one Sc atom on free-standing monolayer h-BN with a four-atom hole (one N and its three neighbours) whose 6 rim atoms each carry one H, at the transition state for passing through by r²SCAN+rVV10 => shortest scandium–boron distance 2.55 Å, energy penalty for distorting the sheet 1.62 eV